- TiCuAl [P-6m2], (11-20) surface, 6.3-Å-thick slab: r²SCAN+rVV10 surface energy σ 2.20 J/m²